Q: What does LDA give for MgHg₃SeTe₂S [Pm, no. 6]?
A: The calculated band gap is 0.00 eV.

Task: estimate the HSE06 result for InGaB2P4 [Amm2].
Answer: calculated band gap 0.75 eV